formula  symmetry  system  theory  remark  result
HfNbSi4C6  Cm  -  MACE-MPA-0 (machine-learned potential)  -  lowest optical phonon at the zone centre (negative if imaginary) 103.0 cm⁻¹
Ge1 Mn1 Sm1  P4/nmm, No. 129  -  MACE-MPA-0 (machine-learned potential)  -  lowest optical phonon at the zone centre (negative if imaginary) 80.16 cm⁻¹
O6 S1 Sb2  Ccce, No. 68  -  SevenNet-l3i5 (machine-learned potential)  -  lowest optical phonon at the zone centre (negative if imaginary) -145.7 cm⁻¹
In1 Li1 O2  R$\bar{3}$m, No. 166  -  GGA-PBEsol  -  lowest optical phonon at the zone centre (negative if imaginary) -121.1 cm⁻¹; mean electronic relative permittivity 3.731; long-wavelength refractive index (mean over directions) 1.931
Sc4InC2Pb  P-6m2  -  GGA-PBEsol  -  lowest optical phonon at the zone centre (negative if imaginary) 47.99 cm⁻¹
In8Sb2AsP3  Pm  -  PET-MAD-S 1.6 (machine-learned potential)  -  lowest optical phonon at the zone centre (negative if imaginary) 33.31 cm⁻¹
Nb1 Ti1 V4  F$\bar{4}$3m, No. 216  -  PET-OMat-S (machine-learned potential)  -  lowest optical phonon at the zone centre (negative if imaginary) 162.9 cm⁻¹
Ge2SSe  -  sheet  PET-OMat-S (machine-learned potential)  doubtful: it relaxed to a cell whose proportions differ from the given one's by over 8%  lowest optical phonon at the zone centre (negative if imaginary) 74.68 cm⁻¹
Ag1 Fe1 Pt2  P4/mmm, No. 123  -  EAM (force field)  -  lowest optical phonon at the zone centre (negative if imaginary) 70.23 cm⁻¹
La4 P1 S7  P$\bar{4}$m2, No. 115  -  SevenNet-0 (machine-learned potential)  -  lowest optical phonon at the zone centre (negative if imaginary) -216.3 cm⁻¹
Cd1 Se1 Sn1 Te1  -  two-dimensional structure, in-plane strain: -1%, biaxial  GGA-PBEsol  -  lowest optical phonon at the zone centre (negative if imaginary) 13.52 cm⁻¹
Sb6 Sc1 Y5  C2/m, No. 12  -  PET-OMat-S (machine-learned potential)  -  lowest optical phonon at the zone centre (negative if imaginary) 67.37 cm⁻¹
ZrNbC2  P-3m1  -  PET-OMat-S (machine-learned potential)  -  lowest optical phonon at the zone centre (negative if imaginary) 93.56 cm⁻¹
Co1 Hf1 In5  P4/mmm, No. 123  -  GGA-PBEsol  -  lowest optical phonon at the zone centre (negative if imaginary) 76.22 cm⁻¹
Pt6Te5S  R32  -  SevenNet-0 (machine-learned potential)  -  lowest optical phonon at the zone centre (negative if imaginary) -146.7 cm⁻¹
Li1 Ru1 Si1 Ta1  F$\bar{4}$3m, No. 216  -  SG4  -  lowest optical phonon at the zone centre (negative if imaginary) 215.2 cm⁻¹; mean electronic relative permittivity 20.92; long-wavelength refractive index (mean over directions) 4.574; birefringence (extraordinary less ordinary index) 0.000
In1 Ni4 Si3 Y2  P$\bar{4}$m2, No. 115  -  SevenNet-l3i5 (machine-learned potential)  -  lowest optical phonon at the zone centre (negative if imaginary) 77.55 cm⁻¹
La2Pd4GeSb3  P-4m2  -  GGA-PBEsol  -  lowest optical phonon at the zone centre (negative if imaginary) 20.81 cm⁻¹
cubic Laves phase YCo2  Fd-3m  -  r²SCAN  -  lowest optical phonon at the zone centre (negative if imaginary) 124.4 cm⁻¹
Al1 As2 Bi1 Ga2  P3m1, No. 156  -  GGA-PBEsol  -  lowest optical phonon at the zone centre (negative if imaginary) 20.13 cm⁻¹
Hf1 La2 Li2 Pt4 Zr1  C222, No. 21  -  SevenNet-0 (machine-learned potential)  -  lowest optical phonon at the zone centre (negative if imaginary) 30.18 cm⁻¹
In1 Ir7  Fm$\bar{3}$m, No. 225  -  GGA-PBEsol  -  lowest optical phonon at the zone centre (negative if imaginary) 83.50 cm⁻¹
Mo3MnSn2C2  P3m1  -  PET-OMat-S (machine-learned potential)  -  lowest optical phonon at the zone centre (negative if imaginary) 47.16 cm⁻¹
Au2 La1 Li2  I4/mmm, No. 139  -  MACE-MPA-0 (machine-learned potential)  -  lowest optical phonon at the zone centre (negative if imaginary) 55.64 cm⁻¹